Compound  Functional  Remark  ΔG_ads (harmonic approximation, 200 °C, 10 Pa) [eV]  ΔG_ads (harmonic approximation, 300 °C, 10 Pa) [eV]  ΔG_ads (harmonic approximation, 400 °C, 10 Pa) [eV]
AlH₂Cl adsorbed on the Al-terminated NiAl(100) surface  r2SCAN+rVV10//rev-vdW-DF2  the same calculation in rev-vdW-DF2 missed its lab check on binding energies  -1.71  -1.46  -1.21